Calculated properties

aqueous-phase Si–F bond cleavage by H2O in a Si(SiH3)3–F cluster representing silicon after halogen etching, no added explicit water, 1 mol L⁻¹ etchant, direct reaction path bypassing any adduct / PBE0-D3(BJ)/SMD//B3LYP-D4 (remark: this method missed its lab check; the change with temperature is unreliable) / log10 of the Eyring rate per bond in s⁻¹ (80 °C, in pure water): -7.2 / log10 of the Eyring rate per bond in s⁻¹ (160 °C, in pure water): -4.3
oxidation of the Ga–P bond in the GaP cluster model Ga(OH)2(H2O)-PH2 by Cl2 in aqueous solution, stepwise oxidative pathway, 1 M etchant, 3 added explicit waters / ωB97M-V/C-PCM//B3LYP-D4 (remark: this method missed its lab check; the change with temperature is unreliable; rough, as its top isn't a saddle; the metal has fewer neighbors than in many solids, so may react far more easily than its film; the metal may hold too few waters; ωB97M-V's barriers on metals are below measured ones) / log10 of the Eyring rate per bond in s⁻¹ (80 °C, 1 mol/L of etchant): 12.7
cleavage of the SiH-Si back bond (the Si-Si bond) by aqueous HF2⁻ and NH4⁺ at a corner of a ten-atom Si cluster capped with H, representing a Si(111) face, associative route in 1 M pre-associated etchant with 3 extra explicit solvent waters / PBE0-D3(BJ)/SMD//B3LYP-D4 (remark: this method missed its lab check; the change with temperature is unreliable; rough, as its top isn't a saddle) / log10 of the Eyring rate per bond in s⁻¹ (80 °C, 1 mol/L of preassociated etchant): -7.1
aqueous-phase Si–N bond cleavage of Si(OSiH3)3–NHSiH3 (silicon oxynitride cluster) by OH⁻ in the presence of N(CH3)4⁺, associative route in 1 M pre-associated etchant with 3 extra explicit solvent waters / r2SCAN-D4/SMD//B3LYP-D4 (remark: this method missed its lab check; the change with temperature is unreliable; ωB97M-V's Si-N barriers are far below those from measured etch rates) / log10 of the Eyring rate per bond in s⁻¹ (80 °C, 1 mol/L of preassociated etchant): 5.6
wet-etch step in which aqueous HF cleaves the Si-H bond of SiGe (modeled as the cluster SiH(GeH3)(OH)-H), with 3 extra explicit water molecules and 1 M etchant, via an associative route / DLPNO-CCSD(T)/CBS//B3LYP-D4 plus ωB97M-V/SMD solvation (remark: this method missed its lab check; the change with temperature is unreliable) / log10 of the Eyring rate per bond in s⁻¹ (80 °C, 1 mol/L of etchant): 0.2
H3O⁺-assisted cleavage of the Si–N bond of Si(OH)3-NHSiH3 (a Si3N4 model cluster) by H3PO4 in water, associative route in 1 M pre-associated etchant with 3 extra explicit solvent waters / PBE0-D3(BJ)/SMD//B3LYP-D4 (remark: this method missed its lab check; the change with temperature is unreliable; ωB97M-V's Si-N barriers are far below those from measured etch rates) / log10 of the Eyring rate per bond in s⁻¹ (80 °C, 1 mol/L of preassociated etchant): 5.6 / log10 of the Eyring rate per bond in s⁻¹ (160 °C, 1 mol/L of preassociated etchant): 4.9
aqueous cleavage of the Sn-O bond of Sn(CH3)(OH)2-OSn(OH)2CH3 (a cluster model of a tin-oxo resist) by H2O2 (keeping its O-O bond), 3 extra explicit H2O, [etchant] = 1 M, incoming ligand coordinates to the metal first / r2SCAN-D4/SMD//B3LYP-D4 (remark: this method missed its lab check; the change with temperature is unreliable; the metal has fewer neighbors than in many solids, so may react far more easily than its film; the metal may hold too few waters; ωB97M-V's barriers on metals are below measured ones; forms with a further bridge, which can be much lower, were left out) / log10 of the Eyring rate per bond in s⁻¹ (80 °C, 1 mol/L of etchant): 10.4
Ge-Ge bond oxidation of GeH(GeH3)(OH)-GeH3 (germanium cluster model) by peracetic acid with HF in aqueous solution, 3 extra waters included explicitly, relative to the preassociated etchant at 1 M, multistep oxidation path / r2SCAN-D4/SMD//B3LYP-D4 (remark: this method missed its lab check; the change with temperature is unreliable; B3LYP-D4 and ωB97M-V disagree, so the saddle may be misplaced; ωB97M-V's barriers for Ge and SiGe are far above those from measured etch rates) / log10 of the Eyring rate per bond in s⁻¹ (80 °C, 1 mol/L of preassociated etchant): 2.7
HF-assisted hydrolysis of the Si–O bond in the SiO2 cluster model Si(OH)2F-OSi(OH)3 in aqueous solution, with 3 extra explicit water molecules and 1 M etchant, via an associative route / LC-ωPBE-D3(BJ)/SMD//B3LYP-D4 (remark: this method missed its lab check; the change with temperature is unreliable) / log10 of the Eyring rate per bond in s⁻¹ (80 °C, 1 mol/L of etchant): 1.8
aqueous cleavage of the Si-O bond of Si(CH2NH2)(OH)2-OSiH3 (a cluster model of a low-k film or a silane's monolayer) by HF with H3O⁺, associative route in 1 M pre-associated etchant with 3 extra explicit solvent waters / PBE0-D3(BJ)/SMD//B3LYP-D4 (remark: this method missed its lab check; the change with temperature is unreliable) / log10 of the Eyring rate per bond in s⁻¹ (80 °C, 1 mol/L of preassociated etchant): 8.5
Si–N bond-breaking reaction of Si(NH2)2(OH)-NH2 (a cluster representing silicon nitride) with F⁻ and NH4⁺ in water, associative route in 1 M pre-associated etchant with 3 extra explicit solvent waters / LC-ωPBE-D3(BJ)/SMD//B3LYP-D4 (remark: this method missed its lab check; the change with temperature is unreliable; ωB97M-V's Si-N barriers are far below those from measured etch rates) / log10 of the Eyring rate per bond in s⁻¹ (80 °C, 1 mol/L of preassociated etchant): 6.6
aqueous-phase scission of the titanium–oxygen bond in Ti(OH)3-OTi(OH)3 (a molecular model for TiO2) by HF, 3 extra explicit H2O, [etchant] = 1 M, incoming ligand coordinates to the metal first / ωB97M-V/C-PCM//B3LYP-D4 (remark: this method missed its lab check; the change with temperature is unreliable; the metal has fewer neighbors than in many solids, so may react far more easily than its film; the metal may hold too few waters; ωB97M-V's barriers on metals are below measured ones; forms with a further bridge, which can be much lower, were left out) / log10 of the Eyring rate per bond in s⁻¹ (80 °C, 1 mol/L of etchant): 4.7
rupture of the B–O bond of BF2-OSi(OH)3 (a molecular model of borosilicate glass) by the H2PO4⁻ anion in water, with 3 extra explicit water molecules and 1 M etchant, via an associative route / LC-ωPBE-D3(BJ)/SMD//B3LYP-D4 (remark: this method missed its lab check; the change with temperature is unreliable; rough, as its top isn't a saddle) / log10 of the Eyring rate per bond in s⁻¹ (80 °C, 1 mol/L of etchant): 1.4 / log10 of the Eyring rate per bond in s⁻¹ (160 °C, 1 mol/L of etchant): 3.7
aqueous-phase Si–F hydrolysis of Si(OH)3-F by H2O, no extra explicit waters, [etchant] = 1 mol/L, by an associative mechanism / LC-ωPBE-D3(BJ)/SMD//B3LYP-D4 (remark: this method missed its lab check; the change with temperature is unreliable) / log10 of the Eyring rate per bond in s⁻¹ (80 °C, in pure water): -7.4 / log10 of the Eyring rate per bond in s⁻¹ (160 °C, in pure water): -4.6
Si(OH)F2-NHSiH3 + 2 HF reaction in water (Si–N cleavage, silicon nitride cluster model), associative route in 1 M pre-associated etchant with 3 extra explicit solvent waters / ωB97M-V/C-PCM//B3LYP-D4 (remark: this method missed its lab check; the change with temperature is unreliable; ωB97M-V's Si-N barriers are far below those from measured etch rates) / log10 of the Eyring rate per bond in s⁻¹ (80 °C, 1 mol/L of preassociated etchant): 3.9
rupture of the Si–N linkage of SiF3–N(SiH3)2 (a molecular model of silicon nitride) on reaction with the F⁻ ion in water, with 4 extra explicit water molecules and 1 M etchant, via an associative route / PBE0-D3(BJ)/SMD//B3LYP-D4 (remark: this method missed its lab check; the change with temperature is unreliable; ωB97M-V's Si-N barriers are far below those from measured etch rates) / log10 of the Eyring rate per bond in s⁻¹ (80 °C, 1 mol/L of etchant): 5.1
the aqueous cleavage of the Si-Si bond of Si(SiH3)(OH)2-SiH3 (a cluster model of silicon) by F⁻, 1 further explicit water, etchant at 1 mol/L, associative path / DLPNO-CCSD(T)/CBS//B3LYP-D4 plus ωB97M-V/SMD solvation (remark: this method missed its lab check; the change with temperature is unreliable; with so few waters the barrier may be far off) / log10 of the Eyring rate per bond in s⁻¹ (80 °C, 1 mol/L of etchant): 9.6
H2PO4⁻-induced splitting of the Si–N bond of the water-solvated silicon nitride cluster Si(NHSiH3)(OH)2-NHSiH3, with 3 extra explicit water molecules and 1 M etchant, via an associative route / r2SCAN-D4/SMD//B3LYP-D4 (remark: this method missed its lab check; the change with temperature is unreliable; ωB97M-V's Si-N barriers are far below those from measured etch rates) / log10 of the Eyring rate per bond in s⁻¹ (80 °C, 1 mol/L of etchant): 3.6 / log10 of the Eyring rate per bond in s⁻¹ (160 °C, 1 mol/L of etchant): 3.3
aqueous-phase scission of the silicon–oxygen bond in Si(OH)2F-OSiH3 (a molecular model for SiO2) by the OH⁻ ion, with 6 extra explicit water molecules and 1 M etchant, via an associative route / PBE0-D3(BJ)/SMD//B3LYP-D4 (remark: this method missed its lab check; the change with temperature is unreliable) / log10 of the Eyring rate per bond in s⁻¹ (80 °C, 1 mol/L of etchant): 3.8
wet-chemical scission of the hafnium silicate model compound Si(OH)3–OHf(OH)3 at its Si–O linkage by F⁻ in aqueous medium, with 3 extra explicit water molecules and 1 M etchant, via an associative route / ωB97M-V/C-PCM//B3LYP-D4 (remark: this method missed its lab check; the change with temperature is unreliable; the metal has fewer neighbors than in many solids, so may react far more easily than its film; the metal may hold too few waters; forms with a further bridge, which can be much lower, were left out) / log10 of the Eyring rate per bond in s⁻¹ (80 °C, 1 mol/L of etchant): 3.1
the aqueous cleavage of the Ti-O bond of Ti(OSiH3)2(OH)-OSiH3 (a cluster model of a silicate of Ti) by H2O2 (keeping its O-O bond), 3 further explicit waters, etchant at 1 mol/L, a path on which the metal first binds the new group / LC-ωPBE-D3(BJ)/SMD//B3LYP-D4 (remark: this method missed its lab check; the change with temperature is unreliable; the metal has fewer neighbors than in many solids, so may react far more easily than its film; the metal may hold too few waters; ωB97M-V's barriers on metals are below measured ones; forms with a further bridge, which can be much lower, were left out) / log10 of the Eyring rate per bond in s⁻¹ (80 °C, 1 mol/L of etchant): 3.9
the aqueous cleavage of the Si-H bond of SiH2(SiH3)-H (a cluster model of silicon) by HF with H3O⁺, 3 further explicit waters, etchant at 1 mol/L, its parts already together, direct path with no adduct / PBE0-D3(BJ)/SMD//B3LYP-D4 (remark: this method missed its lab check; the change with temperature is unreliable) / log10 of the Eyring rate per bond in s⁻¹ (80 °C, 1 mol/L of preassociated etchant): -2.7
acid hydrolysis of the Si–H bond in Si(OH)3-H by aqueous H3O⁺, with 3 extra explicit water molecules and 1 M etchant, via an associative route / r2SCAN-D4/SMD//B3LYP-D4 (remark: this method missed its lab check; the change with temperature is unreliable; probably too high, as the hydronium must stay beside the bond) / log10 of the Eyring rate per bond in s⁻¹ (80 °C, 1 mol/L of etchant): -3.4 / log10 of the Eyring rate per bond in s⁻¹ (160 °C, 1 mol/L of etchant): -2.2
cleavage of the Si–C bond in SiF3-CH2SiH3 (model cluster for SiC or SiCO) by aqueous NH2O⁻, with 3 extra explicit water molecules and 1 M etchant, via an associative route / LC-ωPBE-D3(BJ)/SMD//B3LYP-D4 (remark: this method missed its lab check; the change with temperature is unreliable) / log10 of the Eyring rate per bond in s⁻¹ (80 °C, 1 mol/L of etchant): -7.2